formula, space group, system, functional, remark, result
beta-trisilicon tetranitride, P6₃/m, oxygen–hydrogen defect pair (Oᵢ–Hᵢ), PBE0, the host may rearrange around H_i–O_i(-1), (+/-) thermodynamic transition level above the valence band edge 1.61 eV; (-/3-) thermodynamic transition level above the valence band edge 5.50 eV
monoclinic digallium trisulfide, Cc, gallium interstitial, DD-RSH-CAM, -, (-/3-) thermodynamic transition level above the valence band edge 3.39 eV; (-/3-) thermodynamic transition level below the conduction band edge 0.13 eV